Calculated properties

[DFT-r2SCAN] TlMn7O12 (thallium manganese oxide) (Im-3, #204): largest atomic magnetic moment = 3.32 μB, magnetization = 1.50 T, modulus of the electron spin polarization P(EF) = 100 %, E(lowest non-FM order) − E(FM) = 23 meV per magnetic atom